Simulation summary

Calculations on rock-salt CsCl [Fm$\bar{3}$m] with PBEsol yield a static dielectric constant κ of 6.0. In the lab, CsCl (CsCl structure, Pm-3m) shows a static permittivity of 6.98 (300 K).